Computed values

r2SCAN run on Zn₇Ni₅Y [Imm2, no. 44] finished: states at the Fermi level = 0.45 per eV per atom
r2SCAN run on CrFe3Al2 [Cmmm] finished: states at the Fermi level = 0.62 per eV per atom
r2SCAN run on Al₄AgSr₃ [Pmmn, no. 59] finished: states at the Fermi level = 0.43 per eV per atom
r2SCAN run on LiPdAu2O4 [C2/m] finished: states at the Fermi level = 0.41 per eV per atom
r2SCAN run on Sc4RhAu3 [Pmmm] finished: states at the Fermi level = 0.65 per eV per atom
r2SCAN run on Zn₅Rh₄Mn [C2/m, no. 12] finished: states at the Fermi level = 0.21 per eV per atom
r2SCAN run on GaZn₂BaGe [I4mm, no. 107] finished: states at the Fermi level = 0.33 per eV per atom
r2SCAN run on CrMo₄Ta₃ [P4/mmm, no. 123] finished: states at the Fermi level = 0.48 per eV per atom
r2SCAN run on Rh₃NiSc₄ [P4/mmm, no. 123] finished: states at the Fermi level = 0.48 per eV per atom
r2SCAN+rVV10 run on Sn₂InMgSe₅ [Cmc2₁, no. 36] finished: states at the Fermi level = 0.17 per eV per atom
r2SCAN run on HfNiSi [Pnma] finished: states at the Fermi level = 0.12 per eV per atom
r2SCAN run on Au₄Ag₄Ba₃ [Immm, no. 71] finished: states at the Fermi level = 0.31 per eV per atom